First-principles data

A (101)-oriented surface of Nb2 Si1 (space group I4/mcm) (t_film = 3.9 Å) was studied in HSE06, where its density of states within about 0.2 eV of the Fermi energy equals 0.640 states/eV per atom.
The (100) surface of HfCuSiAs (space group P4/nmm) (3.6 Å film) was studied in AM05, where its density of states within about 0.2 eV of the Fermi energy equals 0.401 states/eV per atom.
A (010)-oriented surface of Mo6 Nb1 Ta1 Ti1 (space group Fmm2) (t_film = 13.3 Å) was studied in r²SCAN, where its density of states within about 0.2 eV of the Fermi energy equals 0.793 states/eV per atom.
La2RhPdGe4 (space group Amm2) was studied in HISS, where its density of states within about 0.2 eV of the Fermi energy equals 0.370 states/eV per atom.
A (001)-oriented surface of Bi1 Ni1 Se1 (space group P2_13) (t_film = 9.2 Å) was studied in PBEsol, where its density of states within about 0.2 eV of the Fermi energy equals 0.513 states/eV per atom.
The (100) surface of Ni2GaGe2 (space group Pmmn) (4.0 Å film) was studied in HISS+SOC, where its density of states within about 0.2 eV of the Fermi energy equals 0.355 states/eV per atom.
Within r²SCAN, the (001) surface of Hf2CrN3 (space group Immm) (13.8 Å film) is found to have a density of states within about 0.2 eV of the Fermi energy of 0.228 states/eV per atom, a spin polarization P close to the Fermi level of 10.34 % and a largest single-site spin moment (m_max) of 2.707 μB.
Within PBEsol, a (001)-oriented surface of Ge1 Hf1 Ti1 (space group I4/mmm) (t_film = 22.1 Å) is found to have a density of states within about 0.2 eV of the Fermi energy of 0.925 states/eV per atom.
A (100)-oriented surface of C2 Hf8 N3 (space group C2/m) (t_film = 10.5 Å) was studied in r²SCAN, where its density of states within about 0.2 eV of the Fermi energy equals 0.538 states/eV per atom.
Within PBEsol, a (101)-oriented surface of Ir5 W4 Zn1 (space group P4/mmm) (t_film = 11.0 Å) is found to have a density of states within about 0.2 eV of the Fermi energy of 0.738 states/eV per atom.
AuCu (space group Pm-3m) was studied in OFR2, where its density of states within about 0.2 eV of the Fermi energy equals 0.305 states/eV per atom and its average electron speed at the Fermi level equals 10.82 10⁵ m/s.
Within GAM, a (11-20)-oriented surface of Fe1 Sb1 Zr1 (space group P6_3mc) (t_film = 10.8 Å) is found to have a density of states within about 0.2 eV of the Fermi energy of 1.012 states/eV per atom, a spin polarization P close to the Fermi level of -44.62 % and a largest single-site spin moment (m_max) of 2.797 μB.
Within HISS, a (001)-oriented surface of Ag1 Au8 Pd2 (space group C2/m) (t_film = 12.3 Å) is found to have a density of states within about 0.2 eV of the Fermi energy of 0.240 states/eV per atom.
The (010) surface of InSn5 (space group Cmmm) (7.2 Å film) was studied in HSE06 (remark: doubtful), where its density of states within about 0.2 eV of the Fermi energy equals 0.570 states/eV per atom.
Within HSE06, Bi1 Ta1 Ti2 (space group P4/mmm) is found to have a density of states within about 0.2 eV of the Fermi energy of 0.622 states/eV per atom and an average electron speed at the Fermi level of 4.000 10⁵ m/s.
A (010)-oriented surface of Ba3 Ge4 (space group Immm) (t_film = 12.4 Å) was studied in HISS, where its density of states within about 0.2 eV of the Fermi energy equals 0.350 states/eV per atom.